[r²SCAN+SOC] In3SbTe2 (IST) (Immm, orthorhombic), at 1 GPa: DOS near E_F (about ±0.2 eV) = 0.273 states/eV per atom
[DFT (r2SCAN)] Sr2AuAl7 (P-4m2, tetragonal): DOS near E_F (about ±0.2 eV) = 0.219 states/eV per atom